At the hybrid DFT (HSE06) level, the (100) tetragonal LuFe2Si2 surface (space group I4/mmm) (7.7 Å film) (remark: doubtful) shows an E_vac − EF of 4.29 eV. According to DFT-PBEsol, the (10-10) hexagonal SrPt2Ge surface (space group P63/mmc) (3.8 Å film) has an E_vac − EF of 4.48 eV. According to DFT (r2SCAN), the (010) surface of Au3Sb2 (space group Ibam) (17.0 Å film) has an E_vac − EF of 4.55 eV. According to r2SCAN+D3(BJ)-ATM+SOC, the (100) surface of CaPtAl (space group Pnma) (3.5 Å film) has an E_vac − EF of 3.58 eV. At the DFT (r2SCAN) level, the (110) surface of Mg4La5Al (space group P4/mmm) (10.9 Å film) shows an E_vac − EF of 3.11 eV. At the SOGGA level, the (10-10) hexagonal Zr3Pt2PdZn3 surface (space group P-62m) (12.4 Å film) shows an E_vac − EF of 4.03 eV. According to DFT-PBEsol, the (100) monoclinic Y8ZnAl2 surface (space group C2/m) (8.8 Å film) has an E_vac − EF of 3.45 eV. According to HISS, the (100) surface of Y4CoAg (space group C2/c) (4.1 Å film) (remark: doubtful) has an E_vac − EF of 2.82 eV. At the hybrid DFT (HSE06) level, the (110) surface of Rb3As2 (space group C2/c) (18.9 Å film) shows an E_vac − EF of 1.87 eV. At the rev-vdW-DF2 level, the (10-10) hexagonal Sc2Zn3Al surface (space group P63/mmc) (9.1 Å film) shows an E_vac − EF of 3.67 eV. At the WC level, the (100) tetragonal LaAu2Ag2 surface (space group I4/mmm) (8.0 Å film) shows an E_vac − EF of 3.41 eV. According to DFT-PBEsol, the (10-10) surface of Mg5In (space group R32) (6.3 Å film) has an E_vac − EF of 3.51 eV.